First-principles data

[PBE0-D3(BJ)/SMD//B3LYP-D4] Si-H bond oxidation by H2O2 together with HCl in water, with the Si(SiH3)2F-H cluster representing silicon, stepwise oxidation mechanism, with 3 additional explicit waters, etchant as a preformed complex at 1 M (remark: this method missed its lab check): ΔG of the reactant complex vs. separated reactants (25 °C) = 12.4 kJ mol⁻¹, ΔG of the adduct intermediate with respect to the separate reactants at 25 °C = 65.8 kJ mol⁻¹, G(TS2) − G(separated reactants) at 25 °C (TS2: H–O formation, Si–H and O–O cleavage) = 104.1 kJ mol⁻¹, G_rel of the product complex (25 °C, reference: infinitely separated reactants) = -426.3 kJ mol⁻¹